DFT results

Compound  Space group  System  Functional  Remark  Surface energy [J/m²]
LaPtAs  I41md  (110) surface, 8.9 Å film  hybrid DFT (HSE06)  doubtful: it includes the strain energy of another functional's geometry  0.99
(1 1 0) Sc₃RhNi₂ surface  P4/mmm, No. 123  t_film = 4.4 Å  DFT (r2SCAN)  -  1.43